crystal, case, functional, remark, result
aqueous cleavage of the Si-O bond of Si(CH3)3-OSi(OH)3 (a cluster model of a silylated oxide or low-k film) by HF with HCl, "3 more waters included explicitly, 1 mol dm⁻³ etchant with its components already associated, proceeds directly with no adduct", ωB97M-V/SMD//B3LYP-D4, this method missed its lab check, "electronic energy ΔE of the prereaction complex referenced to the free reactants -61.5 kJ mol⁻¹; electronic energy of the transition state relative to the separated reactants (Si-F forms, Si-O breaks and 2 H transfers) 19.1 kJ/mol; ΔE_elec of the product complex vs. separated reactants -68.7 kJ mol⁻¹"
the aqueous cleavage of the Sc-N bond of Sc(OH)2(H2O)-NHSc(OH)2(H2O) (a cluster model of ScN) by HF with H3O⁺, "3 further explicit waters, etchant at 1 mol/L, its parts already together, a path on which the metal first binds the new group", ωB97M-V/SMD//B3LYP-D4, "this method missed its lab check; includes the metal's uptake of water; the metal may hold too few waters; forms with a further bridge, which can be much lower, were left out", electronic energy ΔE of the prereaction complex referenced to the free reactants -252.0 kJ mol⁻¹; ΔE_elec of TS1 (Sc-F formation) vs. separated reactants -217.0 kJ mol⁻¹; E_el(intermediate) − E_el(separated reactants) with the bond intact and a new non-H2O ligand on the metal -280.6 kJ mol⁻¹; ΔE_elec of the product complex vs. separated reactants -308.8 kJ mol⁻¹
the aqueous oxidation of the Si-C bond of Si(OH)3-CH2SiH3 (a cluster model of SiC or SiCO) by H2SO5, "3 further explicit waters, etchant at 1 mol/L, its parts already together, multistep oxidation", ωB97M-V/SMD//B3LYP-D4, this method missed its lab check, "electronic energy ΔE of the prereaction complex referenced to the free reactants -48.6 kJ mol⁻¹; ΔE_elec of TS1 (Si–O formation, 2 H transfers) vs. separated reactants 12.6 kJ mol⁻¹; E_el(adduct intermediate) − E_el(separated reactants) -0.4 kJ mol⁻¹; ΔE_elec of the product complex vs. separated reactants -370.8 kJ mol⁻¹"
F⁻-induced Ge-Ge bond breaking in Ge(OH)3-GeH3 (a germanium cluster model) in water, "explicit solvation by 3 further H2O, 1 mol dm⁻³ etchant, by an associative mechanism", ωB97M-V/SMD//B3LYP-D4, this method missed its lab check, "electronic energy ΔE of the prereaction complex referenced to the free reactants -53.6 kJ mol⁻¹; ΔE_elec of TS1 (Ge-F formation) vs. separated reactants -46.1 kJ mol⁻¹; electronic energy of INT1 (adduct) relative to the isolated reactants -43.3 kJ mol⁻¹; electronic energy at the second saddle point (breaking Ge···Ge bond) with the separated reactants taken as zero 51.2 kJ mol⁻¹; ΔE_el(separated reactants → IM2, bond broken and new group on the central atom) 45.4 kJ mol⁻¹; E_elec(TS3, H transfer) − ΣE_elec(isolated reactants) 70.0 kJ mol⁻¹"
H2SO4-assisted hydrolysis of the Si–N bond in the silicon nitride cluster model Si(OH)3-NHSiH3 in aqueous solution, "3 additional explicit water molecules, 1 M preassociated etchant, associative pathway", ωB97M-V/SMD//B3LYP-D4, this method missed its lab check, electronic energy ΔE of the prereaction complex referenced to the free reactants -47.4 kJ mol⁻¹; ΔE_elec of TS1 (Si-O formation) vs. separated reactants -48.8 kJ mol⁻¹; E_el(adduct intermediate) − E_el(separated reactants) -65.1 kJ mol⁻¹; electronic energy of TS2 (Si-N bond cleavage and H transfer) relative to the separated reactants -38.4 kJ mol⁻¹; ΔE_elec of the product complex vs. separated reactants -107.2 kJ mol⁻¹
Si-O bond breaking by aqueous HF etchant in a SiF3-OB(OH)2 cluster model of BSG (borosilicate glass), "explicit solvation by 3 further H2O, 1 mol dm⁻³ etchant, by an associative mechanism", ωB97M-V/SMD//B3LYP-D4, this method missed its lab check, "electronic energy ΔE of the prereaction complex referenced to the free reactants -26.9 kJ mol⁻¹; ΔE_el(separated reactants → TS1, Si–F formation + H transfer) -25.8 kJ mol⁻¹; electronic energy of INT1 (adduct) relative to the isolated reactants -72.4 kJ mol⁻¹; electronic energy of the second transition state relative to the separated reactants (Si-O forms and H transfer) -52.5 kJ/mol; electronic energy change on forming the second intermediate (an adduct) from the isolated reactants -65.6 kJ mol⁻¹; E_elec(TS3, H transfer) − ΣE_elec(isolated reactants) -64.6 kJ mol⁻¹"
HF attack on SiF3-CH2SiH3 (a cluster representing SiC or SiCO) in water leading to Si–C cleavage, "explicit solvation by 3 further H2O, 1 mol dm⁻³ etchant, by an associative mechanism", ωB97M-V/SMD//B3LYP-D4, this method missed its lab check, "electronic energy ΔE of the prereaction complex referenced to the free reactants -18.5 kJ mol⁻¹; ΔE_el(separated reactants → TS1, Si–F formation + H transfer) -9.9 kJ mol⁻¹; E_el(adduct intermediate) − E_el(separated reactants) -42.3 kJ mol⁻¹; electronic energy of the second transition state relative to the separated reactants (Si-O forms, Si-C breaks and 2 H transfers) 93.3 kJ/mol; ΔE_elec of the product complex vs. separated reactants -123.7 kJ mol⁻¹"
Si-Si scission by OH⁻(aq) (Si model cluster: SiH(SiH3)(OH)-SiH3), "explicit solvation by 3 further H2O, 1 mol dm⁻³ etchant, by an associative mechanism", ωB97M-V/SMD//B3LYP-D4, this method missed its lab check, "electronic energy ΔE of the prereaction complex referenced to the free reactants -76.2 kJ mol⁻¹; ΔE_elec of TS1 (Si-O formation) vs. separated reactants -39.6 kJ mol⁻¹; electronic energy of INT1 (adduct) relative to the isolated reactants -62.3 kJ mol⁻¹; electronic energy at the second saddle point (breaking Si···Si bond) with the separated reactants taken as zero -54.5 kJ mol⁻¹; ΔE_el(separated reactants → IM2, bond broken and new group on the central atom) -77.8 kJ mol⁻¹; E_elec(TS3, H transfer) − ΣE_elec(isolated reactants) -63.2 kJ mol⁻¹"
the aqueous cleavage of the Si-O bond of Si(OH)2F-OSiH3 (a cluster model of SiO2) by OH⁻, "3 further explicit waters, etchant at 1 mol/L, associative path", ωB97M-V/SMD//B3LYP-D4, this method missed its lab check, "electronic energy ΔE of the prereaction complex referenced to the free reactants -105.4 kJ mol⁻¹; ΔE_elec of TS1 (Si–O formation, 2 H transfers) vs. separated reactants -53.8 kJ mol⁻¹; E_el(adduct intermediate) − E_el(separated reactants) -112.7 kJ mol⁻¹; electronic energy change from the isolated reactants to transition state 2 (Si-O bond dissociation) -75.6 kJ mol⁻¹; ΔE_elec of the product complex vs. separated reactants -96.9 kJ mol⁻¹"
aqueous cleavage of the Si-O bond of SiF3-OSO2OH (a cluster model of SiO2 in sulfuric acid) by F⁻, "explicit solvation by 3 further H2O, 1 mol dm⁻³ etchant, by an associative mechanism", ωB97M-V/SMD//B3LYP-D4, this method missed its lab check, "electronic energy ΔE of the prereaction complex referenced to the free reactants -144.3 kJ mol⁻¹; ΔE_el(separated reactants → TS1, Si–F formation + H transfer) -142.6 kJ mol⁻¹; electronic energy of INT1 (adduct) relative to the isolated reactants -204.8 kJ mol⁻¹; electronic energy of the second transition state relative to the separated reactants (Si-O forms and H transfer) -189.0 kJ/mol; electronic energy change on forming the second intermediate (an adduct) from the isolated reactants -215.2 kJ mol⁻¹; E_rel of TS3 (2 H transfers, electronic energy, zero at isolated reactants) -190.6 kJ mol⁻¹"
aqueous cleavage of the Ge-Ge bond of GeH2(GeH3)-GeH3 (a cluster model of germanium) by HO2⁻ (keeping its O-O bond), "explicit solvation by 3 extra waters, 1 molar etchant, direct channel, not via an adduct", ωB97M-V/SMD//B3LYP-D4, this method missed its lab check, "electronic energy ΔE of the prereaction complex referenced to the free reactants -26.6 kJ mol⁻¹; electronic energy of the intermediate (bond cleaved, new group on the center) relative to the separated reactants 33.8 kJ mol⁻¹; second-step (H transfer) transition-state electronic energy relative to the reactants at infinite separation 66.4 kJ mol⁻¹; ΔE_elec of the product complex vs. separated reactants -2.9 kJ mol⁻¹"
aqueous cleavage of the Si-F bond of Si(OSiH3)(OH)2-F (a cluster model of fluorinated SiO2) by OH⁻, "explicit solvation by 3 further H2O, 1 mol dm⁻³ etchant, by an associative mechanism", ωB97M-V/SMD//B3LYP-D4, this method missed its lab check, "electronic energy ΔE of the prereaction complex referenced to the free reactants -104.4 kJ mol⁻¹; ΔE_elec of TS1 (Si–O formation, 2 H transfers) vs. separated reactants -53.2 kJ mol⁻¹; E_el(adduct intermediate) − E_el(separated reactants) -116.3 kJ mol⁻¹; electronic energy change from the isolated reactants to transition state 2 (Si-F bond dissociation) -98.6 kJ mol⁻¹; ΔE_elec of the product complex vs. separated reactants -116.6 kJ mol⁻¹"
Si-O bond cleavage in Si(OH)2F-OH by H3PO4 in aqueous solution, "explicit solvation by 3 further H2O, 1 mol dm⁻³ etchant, by an associative mechanism", ωB97M-V/SMD//B3LYP-D4, this method missed its lab check, electronic energy ΔE of the prereaction complex referenced to the free reactants -52.0 kJ mol⁻¹; ΔE_elec of TS1 (Si-O formation) vs. separated reactants -35.0 kJ mol⁻¹; electronic energy of INT1 (adduct) relative to the isolated reactants -44.0 kJ mol⁻¹; second-step (H transfer) transition-state electronic energy relative to the reactants at infinite separation -28.2 kJ mol⁻¹; electronic energy change on forming the second intermediate (an adduct) from the isolated reactants -42.8 kJ mol⁻¹; electronic energy change from the separated reactants to transition state 3 (Si-O bond dissociation) -31.4 kJ mol⁻¹
the aqueous cleavage of the Si-F bond of Si(OH)3-F by H3PO4, "3 further explicit waters, etchant at 1 mol/L, associative path", ωB97M-V/SMD//B3LYP-D4, this method missed its lab check, electronic energy ΔE of the prereaction complex referenced to the free reactants -56.5 kJ mol⁻¹; ΔE_elec of TS1 (Si-O formation) vs. separated reactants -30.3 kJ mol⁻¹; E_el(adduct intermediate) − E_el(separated reactants) -43.8 kJ mol⁻¹; electronic energy of TS2 (Si-F bond cleavage and H transfer) relative to the separated reactants -2.9 kJ mol⁻¹; ΔE_elec of the product complex vs. separated reactants -23.9 kJ mol⁻¹
In–Sb bond cleavage in InCl2(H2O)-SbH2 (a cluster model of InSb) by OH⁻ in aqueous solution, "3 additional explicit water molecules, 1 M etchant, hydrolysis", ωB97M-V/SMD//B3LYP-D4, this method missed its lab check; includes the metal's uptake of water; the metal may hold too few waters, electronic energy ΔE of the prereaction complex referenced to the free reactants -111.7 kJ mol⁻¹; electronic energy of the intermediate relative to the separated reactants (with the bond broken and no new group other than water on the metal) -10.5 kJ/mol; second-step (H transfer) transition-state electronic energy relative to the reactants at infinite separation 22.9 kJ mol⁻¹; ΔE_elec of the product complex vs. separated reactants -46.9 kJ mol⁻¹
wet-etch step in which aqueous NH3 cleaves the Si-H bond on silicon (modeled as the cluster SiH(SiH3)2-H), "explicit solvation by 3 extra waters, 1 molar etchant, direct channel, not via an adduct", ωB97M-V/SMD//B3LYP-D4, this method missed its lab check, "electronic energy ΔE of the prereaction complex referenced to the free reactants -21.2 kJ mol⁻¹; electronic energy of the intermediate (bond cleaved, new group on the center) relative to the separated reactants 108.5 kJ mol⁻¹; second-step (H transfer) transition-state electronic energy relative to the reactants at infinite separation 111.9 kJ mol⁻¹; ΔE_elec of the product complex vs. separated reactants -8.2 kJ mol⁻¹"
H3PO4-assisted hydrolysis of the Si–N bond in the silicon nitride cluster model Si(OH)3-NHSiH3 in aqueous solution, "explicit solvation by 3 further H2O, 1 mol dm⁻³ etchant, by an associative mechanism", ωB97M-V/SMD//B3LYP-D4, this method missed its lab check, electronic energy ΔE of the prereaction complex referenced to the free reactants -53.4 kJ mol⁻¹; ΔE_elec of TS1 (Si-O formation) vs. separated reactants -36.1 kJ mol⁻¹; electronic energy of INT1 (adduct) relative to the isolated reactants -53.3 kJ mol⁻¹; second-step (H transfer) transition-state electronic energy relative to the reactants at infinite separation -47.1 kJ mol⁻¹; electronic energy change on forming the second intermediate (an adduct) from the isolated reactants -57.8 kJ mol⁻¹; electronic energy change from the separated reactants to transition state 3 (Si-N bond dissociation) -39.7 kJ mol⁻¹
acid hydrolysis of the Ga–P bond in the GaP cluster model Ga(OH)2(H2O)-PH2 by aqueous H3O⁺, "6 additional explicit water molecules, 1 M etchant, hydrolysis", ωB97M-V/SMD//B3LYP-D4, this method missed its lab check; includes the metal's uptake of water; the metal may hold too few waters, electronic energy ΔE of the prereaction complex referenced to the free reactants -102.1 kJ mol⁻¹; electronic energy of the first transition state relative to the separated reactants (2 H transfers) -19.9 kJ/mol; electronic energy of the intermediate relative to the separated reactants (with the bond whole and no new group other than water on the metal) -83.5 kJ/mol; electronic energy change from the isolated reactants to transition state 2 (Ga-P bond dissociation) -84.8 kJ mol⁻¹; ΔE_elec of the product complex vs. separated reactants -81.7 kJ mol⁻¹
aqueous cleavage of the Si-O bond of SiH(OH)2-OSiH3 (a cluster model of hydrogen silsesquioxane) by acid hydrolysis with H3O⁺, "explicit solvation by 3 further H2O, 1 mol dm⁻³ etchant, by an associative mechanism", ωB97M-V/SMD//B3LYP-D4, "this method missed its lab check; probably too high, as the hydronium must stay beside the bond", "electronic energy ΔE of the prereaction complex referenced to the free reactants -36.9 kJ mol⁻¹; ΔE_el(separated reactants → TS1, Si–O formation + H transfer) 15.5 kJ mol⁻¹; E_el(adduct intermediate) − E_el(separated reactants) 12.9 kJ mol⁻¹; electronic energy of TS2 (Si-O bond cleavage and H transfer) relative to the separated reactants 21.2 kJ mol⁻¹; ΔE_elec of the product complex vs. separated reactants -20.1 kJ mol⁻¹"
breaking of the Ge-H bond by aqueous HF2⁻ in germanium modeled as the cluster Ge(GeH3)F2-H, "explicit solvation by 3 further H2O, 1 mol dm⁻³ etchant, by an associative mechanism", ωB97M-V/SMD//B3LYP-D4, this method missed its lab check, electronic energy ΔE of the prereaction complex referenced to the free reactants -36.1 kJ mol⁻¹; electronic energy of INT1 (adduct) relative to the isolated reactants -54.7 kJ mol⁻¹; electronic energy of the second transition state relative to the separated reactants (Ge-F forms and 2 H transfers) -1.3 kJ/mol; electronic energy change on forming the second intermediate (an adduct) from the isolated reactants -2.6 kJ mol⁻¹; electronic energy of the third transition state relative to the separated reactants (Ge-H breaks and H transfer) 47.9 kJ/mol; ΔE_elec of the product complex vs. separated reactants -68.7 kJ mol⁻¹
wet-chemical Si-H bond oxidation by aqueous H2O2 in a Si(GeH3)(OH)2-H cluster representing SiGe, "3 additional explicit water molecules, 1 M etchant, stepwise oxidation", ωB97M-V/SMD//B3LYP-D4, this method missed its lab check, "electronic energy ΔE of the prereaction complex referenced to the free reactants -38.5 kJ mol⁻¹; ΔE_el(separated reactants → TS1, Si–O formation + H transfer) 17.5 kJ mol⁻¹; E_el(adduct intermediate) − E_el(separated reactants) 13.8 kJ mol⁻¹; electronic energy of the second transition state relative to the separated reactants (H-O forms, Si-H breaks, O-O breaks and H transfer) 65.7 kJ/mol; ΔE_elec of the product complex vs. separated reactants -497.8 kJ mol⁻¹"
"Si–C scission (cluster: Si(CH3)2(OH)-CH3, model for: low-k OSG, etchant: aq. OH⁻)", "explicit solvation by 3 extra waters, 1 molar etchant, direct channel, not via an adduct", ωB97M-V/SMD//B3LYP-D4, this method missed its lab check, "electronic energy ΔE of the prereaction complex referenced to the free reactants -51.7 kJ mol⁻¹; electronic energy of the transition state relative to the separated reactants (Si-O forms, Si-C breaks and H transfer) 93.6 kJ/mol; ΔE_elec of the product complex vs. separated reactants -146.4 kJ mol⁻¹"
Si–O bond cleavage in Si(OH)3-OSi(OH)3 (a cluster model of SiO2) by OH⁻ in aqueous solution, "explicit solvation by 6 further H2O, 1 mol dm⁻³ etchant, by an associative mechanism", ωB97M-V/SMD//B3LYP-D4, this method missed its lab check, electronic energy ΔE of the prereaction complex referenced to the free reactants -116.1 kJ mol⁻¹; ΔE_elec of TS1 (Si-O formation) vs. separated reactants -63.4 kJ mol⁻¹; electronic energy of INT1 (adduct) relative to the isolated reactants -66.2 kJ mol⁻¹; electronic energy of the second transition state (2 hydrogen transfers) with respect to the isolated reactants -49.8 kJ mol⁻¹; electronic energy change on forming the second intermediate (an adduct) from the isolated reactants -102.7 kJ mol⁻¹; electronic energy change from the separated reactants to transition state 3 (Si-O bond dissociation) -76.3 kJ mol⁻¹
aqueous cleavage of the Si-H bond of Si(SiH3)(PH2)(OH)-H (a cluster model of silicon with phosphorus) by HF2⁻, "explicit solvation by 3 further H2O, 1 mol dm⁻³ etchant, by an associative mechanism", ωB97M-V/SMD//B3LYP-D4, this method missed its lab check, "electronic energy ΔE of the prereaction complex referenced to the free reactants -36.8 kJ mol⁻¹; ΔE_elec of TS1 (Si-F formation) vs. separated reactants -12.2 kJ mol⁻¹; E_el(adduct intermediate) − E_el(separated reactants) -26.9 kJ mol⁻¹; ΔE_el(TS2, Si–H cleavage + H transfer) vs. separated reactants 1.8 kJ mol⁻¹; ΔE_elec of the product complex vs. separated reactants -126.6 kJ mol⁻¹"
"aqueous cleavage of the Sn-O bond of Sn(OH)3-OIn(OH)2(H2O) (a cluster model of an oxide of In, Ga, Zn or Sn, such as IGZO or ITO) by OH⁻", "3 additional explicit water molecules, 1 M etchant, hydrolysis", ωB97M-V/SMD//B3LYP-D4, "this method missed its lab check; includes the metal's uptake of water; the metal may hold too few waters; forms with a further bridge, which can be much lower, were left out", electronic energy ΔE of the prereaction complex referenced to the free reactants -218.2 kJ mol⁻¹; electronic energy of the Sn–O bond-breaking TS with respect to the isolated reactants -172.9 kJ mol⁻¹; ΔE_elec of the product complex vs. separated reactants -179.8 kJ mol⁻¹
the aqueous cleavage of the Si-Si bond of SiH2(OH)-Si(GeH3)3 (a cluster model of SiGe) by F⁻, "3 further explicit waters, etchant at 1 mol/L, associative path", ωB97M-V/SMD//B3LYP-D4, this method missed its lab check, "electronic energy ΔE of the prereaction complex referenced to the free reactants -47.6 kJ mol⁻¹; ΔE_elec of TS1 (Si-F formation) vs. separated reactants -34.9 kJ mol⁻¹; electronic energy of INT1 (adduct) relative to the isolated reactants -52.6 kJ mol⁻¹; electronic energy at the second saddle point (breaking Si···Si bond) with the separated reactants taken as zero -48.9 kJ mol⁻¹; ΔE_el(separated reactants → IM2, bond broken and new group on the central atom) -61.2 kJ mol⁻¹; E_elec(TS3, H transfer) − ΣE_elec(isolated reactants) -29.5 kJ mol⁻¹"
aqueous cleavage of the B-O bond of B(OH)2-OSi(OH)3 (a cluster model of borosilicate glass) by two HF, "3 additional explicit water molecules, 1 M preassociated etchant, associative pathway", ωB97M-V/SMD//B3LYP-D4, this method missed its lab check, "electronic energy ΔE of the prereaction complex referenced to the free reactants -41.9 kJ mol⁻¹; ΔE_el(separated reactants → TS1, B–F formation + H transfer) -16.7 kJ mol⁻¹; electronic energy of INT1 (adduct) relative to the isolated reactants -56.2 kJ mol⁻¹; second-step (H transfer) transition-state electronic energy relative to the reactants at infinite separation -36.7 kJ mol⁻¹; electronic energy change on forming the second intermediate (an adduct) from the isolated reactants -63.6 kJ mol⁻¹; electronic energy of the third transition state relative to the separated reactants (B-O breaks and 3 H transfers) -30.6 kJ/mol"
Si–O bond cleavage in the silicon oxynitride cluster model Si(NH2)3-OSiH3 by HF in aqueous solution, "explicit solvation by 3 further H2O, 1 mol dm⁻³ etchant, by an associative mechanism", ωB97M-V/SMD//B3LYP-D4, this method missed its lab check, "electronic energy ΔE of the prereaction complex referenced to the free reactants -52.9 kJ mol⁻¹; ΔE_el(separated reactants → TS1, Si–O formation + H transfer) -44.4 kJ mol⁻¹; electronic energy of INT1 (adduct) relative to the isolated reactants -72.6 kJ mol⁻¹; electronic energy of the second transition state (2 hydrogen transfers) with respect to the isolated reactants -66.9 kJ mol⁻¹; electronic energy change on forming the second intermediate (an adduct) from the isolated reactants -134.7 kJ mol⁻¹; TS3 electronic energy referenced to the free reactants (Si-F bond-forming step) -89.8 kJ mol⁻¹"
Si–Ge bond cleavage in Si(OH)3-GeH3 (a cluster model of SiGe) by HF2⁻ in aqueous solution, "explicit solvation by 3 further H2O, 1 mol dm⁻³ etchant, by an associative mechanism", ωB97M-V/SMD//B3LYP-D4, this method missed its lab check, "electronic energy ΔE of the prereaction complex referenced to the free reactants -56.9 kJ mol⁻¹; ΔE_el(separated reactants → TS1, Si–F formation + H transfer) -25.4 kJ mol⁻¹; electronic energy of INT1 (adduct) relative to the isolated reactants -42.5 kJ mol⁻¹; electronic energy of TS2 (Si-Ge bond cleavage and H transfer) relative to the separated reactants -25.8 kJ mol⁻¹; ΔE_el(separated reactants → IM2, bond broken and new group on the central atom) -53.6 kJ mol⁻¹; E_elec(TS3, H transfer) − ΣE_elec(isolated reactants) -43.2 kJ mol⁻¹"
Si–O bond cleavage in Si(OH)F2-OSi(OH)3 (a cluster model of SiO2) by HF in aqueous solution, "explicit solvation by 3 further H2O, 1 mol dm⁻³ etchant, by an associative mechanism", ωB97M-V/SMD//B3LYP-D4, this method missed its lab check, electronic energy ΔE of the prereaction complex referenced to the free reactants -48.8 kJ mol⁻¹; ΔE_elec of TS1 (Si-F formation) vs. separated reactants -34.0 kJ mol⁻¹; electronic energy of INT1 (adduct) relative to the isolated reactants -68.6 kJ mol⁻¹; second-step (H transfer) transition-state electronic energy relative to the reactants at infinite separation -40.4 kJ mol⁻¹; electronic energy change on forming the second intermediate (an adduct) from the isolated reactants -49.3 kJ mol⁻¹; electronic energy change from the separated reactants to transition state 3 (Si-O bond dissociation) -44.4 kJ mol⁻¹
aqueous cleavage of the Si-H bond of Si(OSiH3)(SiH3)(OH)-H (a cluster model of silicon with oxygen) by HF2⁻, "explicit solvation by 3 further H2O, 1 mol dm⁻³ etchant, by an associative mechanism", ωB97M-V/SMD//B3LYP-D4, this method missed its lab check, "electronic energy ΔE of the prereaction complex referenced to the free reactants -36.6 kJ mol⁻¹; ΔE_elec of TS1 (Si-F formation) vs. separated reactants -23.8 kJ mol⁻¹; E_el(adduct intermediate) − E_el(separated reactants) -46.4 kJ mol⁻¹; ΔE_el(TS2, Si–H cleavage + H transfer) vs. separated reactants -15.9 kJ mol⁻¹; ΔE_elec of the product complex vs. separated reactants -116.8 kJ mol⁻¹"
H3PO4 attack on Si(OH)3-CH2SiH3 (a cluster representing SiC or SiCO) in water leading to Si–C cleavage, "3 additional explicit water molecules, 1 M etchant, dissociative pathway", ωB97M-V/SMD//B3LYP-D4, this method missed its lab check, "electronic energy ΔE of the prereaction complex referenced to the free reactants -50.5 kJ mol⁻¹; electronic energy of the first transition state relative to the separated reactants (H transfer) 89.8 kJ/mol; electronic energy of the first intermediate relative to the separated reactants (with the bond whole) 77.7 kJ/mol; electronic energy of TS2 (Si-C bond cleavage and H transfer) relative to the separated reactants 96.1 kJ mol⁻¹; electronic energy of the second intermediate relative to the separated reactants (with the bond broken and nothing in its place) 64.1 kJ/mol; E_elec(TS3, H transfer) − ΣE_elec(isolated reactants) 67.9 kJ mol⁻¹"